Calculated properties

With r2SCAN meta-GGA, we obtain for YCuGe in P6_3/mmc, #194 a reflectance (λ = 450 nm) of 36 %, a reflectance (λ = 550 nm) of 49 %, a reflectance (λ = 633 nm) of 60 % and a reflectance (λ = 650 nm) of 61 %.
Calculations on Ru3Ga2Ge in Cmmm with r2SCAN meta-GGA yield a reflectance (λ = 450 nm) of 47 %, a reflectance (λ = 550 nm) of 39 %, a reflectance (λ = 633 nm) of 29 % and a reflectance (λ = 650 nm) of 27 %.
Calculations on La2CuIn in P4/mmm with r2SCAN meta-GGA yield a reflectance (λ = 450 nm) of 55 %, a reflectance (λ = 550 nm) of 61 %, a reflectance (λ = 633 nm) of 57 % and a reflectance (λ = 650 nm) of 56 %.
Calculations on CaNi2Si2 in P4/nmm, #129 with r2SCAN meta-GGA yield a reflectance (λ = 450 nm) of 47 %, a reflectance (λ = 550 nm) of 56 %, a reflectance (λ = 633 nm) of 62 % and a reflectance (λ = 650 nm) of 62 %.
Calculations on Ti2VMo5 in I4/mmm, #139 with r2SCAN meta-GGA yield a reflectance (λ = 450 nm) of 59 %, a reflectance (λ = 550 nm) of 61 %, a reflectance (λ = 633 nm) of 61 % and a reflectance (λ = 650 nm) of 61 %.
Calculations on Mg2InGe in P21/m with r2SCAN meta-GGA yield a reflectance (λ = 450 nm) of 69 %, a reflectance (λ = 550 nm) of 67 %, a reflectance (λ = 633 nm) of 62 % and a reflectance (λ = 650 nm) of 61 %.
With r2SCAN+rVV10, we obtain for La2NiBi4 in P-4m2, #115 a reflectance (λ = 450 nm) of 41 %, a reflectance (λ = 550 nm) of 39 %, a reflectance (λ = 633 nm) of 43 % and a reflectance (λ = 650 nm) of 47 %.
With r2SCAN meta-GGA, we obtain for MgAu4Al3 in I4/mmm a reflectance (λ = 450 nm) of 84 %, a reflectance (λ = 550 nm) of 81 %, a reflectance (λ = 633 nm) of 81 % and a reflectance (λ = 650 nm) of 81 %.
Calculations on Li8Pr7Ge10 in Cmmm, #65 with r2SCAN meta-GGA yield a reflectance (λ = 450 nm) of 46 %, a reflectance (λ = 550 nm) of 47 %, a reflectance (λ = 633 nm) of 47 % and a reflectance (λ = 650 nm) of 47 %.
With r2SCAN meta-GGA, we obtain for MgZn11Ga in C2/m a reflectance (λ = 450 nm) of 83 %, a reflectance (λ = 550 nm) of 83 %, a reflectance (λ = 633 nm) of 82 % and a reflectance (λ = 650 nm) of 82 %.
Calculations on Ba2AuGa in R3m, #160 with r2SCAN+rVV10 yield a reflectance (λ = 450 nm) of 48 %, a reflectance (λ = 550 nm) of 56 %, a reflectance (λ = 633 nm) of 60 % and a reflectance (λ = 650 nm) of 60 %.
With r2SCAN meta-GGA, we obtain for Fe6Ge2C in P4/mmm, #123 a reflectance (λ = 450 nm) of 49 %, a reflectance (λ = 550 nm) of 49 %, a reflectance (λ = 633 nm) of 55 % and a reflectance (λ = 650 nm) of 56 %.
Calculations on Nb2Rh5Ga in Pbam, #55 with r2SCAN meta-GGA yield a reflectance (λ = 450 nm) of 62 %, a reflectance (λ = 550 nm) of 60 %, a reflectance (λ = 633 nm) of 59 % and a reflectance (λ = 650 nm) of 59 %.
With r2SCAN meta-GGA, we obtain for Sr2Pd4Al3 in Cmce, #64 a reflectance (λ = 450 nm) of 47 %, a reflectance (λ = 550 nm) of 55 %, a reflectance (λ = 633 nm) of 59 % and a reflectance (λ = 650 nm) of 60 %.
Calculations on DyFeSi in P4/nmm with r2SCAN meta-GGA yield a reflectance (λ = 450 nm) of 44 %, a reflectance (λ = 550 nm) of 44 %, a reflectance (λ = 633 nm) of 49 % and a reflectance (λ = 650 nm) of 49 %.
Calculations on Ti2InB2 in Cmmm, #65 with r2SCAN meta-GGA yield a reflectance (λ = 450 nm) of 47 %, a reflectance (λ = 550 nm) of 47 %, a reflectance (λ = 633 nm) of 49 % and a reflectance (λ = 650 nm) of 49 %.
Calculations on Ta4GeC2 in Cmcm, #63 with r2SCAN meta-GGA yield a reflectance (λ = 450 nm) of 50 %, a reflectance (λ = 550 nm) of 55 %, a reflectance (λ = 633 nm) of 56 % and a reflectance (λ = 650 nm) of 56 %.
With r2SCAN meta-GGA, we obtain for Mg3Rh4Sn in R-3m, #166 a reflectance (λ = 450 nm) of 52 %, a reflectance (λ = 550 nm) of 53 %, a reflectance (λ = 633 nm) of 55 % and a reflectance (λ = 650 nm) of 56 %.
Calculations on Ca2RuCu3Ge4 in P-4m2, #115 with r2SCAN meta-GGA yield a reflectance (λ = 450 nm) of 45 %, a reflectance (λ = 550 nm) of 60 %, a reflectance (λ = 633 nm) of 62 % and a reflectance (λ = 650 nm) of 64 %.
Calculations on SrSn3 in R-3m, #166 with r2SCAN meta-GGA yield a reflectance (λ = 450 nm) of 69 %, a reflectance (λ = 550 nm) of 68 %, a reflectance (λ = 633 nm) of 69 % and a reflectance (λ = 650 nm) of 70 %.
Calculations on Pd8Sn2As in P4/mmm, #123 with r2SCAN meta-GGA yield a reflectance (λ = 450 nm) of 59 %, a reflectance (λ = 550 nm) of 64 %, a reflectance (λ = 633 nm) of 65 % and a reflectance (λ = 650 nm) of 65 %.
Calculations on CrSn2 in Fddd, #70 with r2SCAN meta-GGA yield a reflectance (λ = 450 nm) of 62 %, a reflectance (λ = 550 nm) of 61 %, a reflectance (λ = 633 nm) of 63 % and a reflectance (λ = 650 nm) of 63 %.
Calculations on HfMnAs2 in P-3m1, #164 with r2SCAN meta-GGA yield a reflectance (λ = 450 nm) of 41 %, a reflectance (λ = 550 nm) of 47 %, a reflectance (λ = 633 nm) of 52 % and a reflectance (λ = 650 nm) of 53 %.
With r2SCAN+rVV10, we obtain for AgNb2Te4 in Pm, #6 a reflectance (λ = 450 nm) of 41 %, a reflectance (λ = 550 nm) of 37 %, a reflectance (λ = 633 nm) of 35 % and a reflectance (λ = 650 nm) of 36 %.
Calculations on ScAgGa2 in Cmcm, #63 with r2SCAN meta-GGA yield a reflectance (λ = 450 nm) of 52 %, a reflectance (λ = 550 nm) of 56 %, a reflectance (λ = 633 nm) of 56 % and a reflectance (λ = 650 nm) of 56 %.
Calculations on BaPd2Si4 in I4/mmm, #139 with r2SCAN meta-GGA yield a reflectance (λ = 450 nm) of 46 %, a reflectance (λ = 550 nm) of 61 %, a reflectance (λ = 633 nm) of 66 % and a reflectance (λ = 650 nm) of 66 %.
With r2SCAN meta-GGA, we obtain for ZrIn2Sb in P4mm, #99 a reflectance (λ = 450 nm) of 57 %, a reflectance (λ = 550 nm) of 61 %, a reflectance (λ = 633 nm) of 63 % and a reflectance (λ = 650 nm) of 63 %.
With r2SCAN meta-GGA, we obtain for NdRu4Sb12 in Im-3, #204 a reflectance (λ = 450 nm) of 54 %, a reflectance (λ = 550 nm) of 50 %, a reflectance (λ = 633 nm) of 48 % and a reflectance (λ = 650 nm) of 49 %.
With r2SCAN meta-GGA, we obtain for Sc3PtAl3Sn2 in P-62m, #189 a reflectance (λ = 450 nm) of 45 %, a reflectance (λ = 550 nm) of 48 %, a reflectance (λ = 633 nm) of 53 % and a reflectance (λ = 650 nm) of 53 %.
Calculations on Pd6Cu5Ge in Cmmm, #65 with r2SCAN meta-GGA yield a reflectance (λ = 450 nm) of 52 %, a reflectance (λ = 550 nm) of 60 %, a reflectance (λ = 633 nm) of 64 % and a reflectance (λ = 650 nm) of 65 %.
With r2SCAN meta-GGA, we obtain for Ti2RhPdCu2Al2 in P-4m2, #115 a reflectance (λ = 450 nm) of 40 %, a reflectance (λ = 550 nm) of 46 %, a reflectance (λ = 633 nm) of 53 % and a reflectance (λ = 650 nm) of 55 %.
Calculations on RhCu2Zn4 in Cmmm, #65 with r2SCAN meta-GGA yield a reflectance (λ = 450 nm) of 61 %, a reflectance (λ = 550 nm) of 68 %, a reflectance (λ = 633 nm) of 70 % and a reflectance (λ = 650 nm) of 70 %.